Calculated properties

- In2GaAl2P5 in Imm2, no. 44: PET-OMat-S (machine-learned potential) polycrystalline shear modulus in the Voigt-Reuss-Hill approximation 40.16 GPa, isotropic Young's modulus in the Voigt–Reuss–Hill (VRH) scheme 101.4 GPa